Computed values

La₃Pd₂Ge₄ (C2/m); r2SCAN meta-GGA; mean distance from Pd to its 3 nearest neighbours: 2.478 Å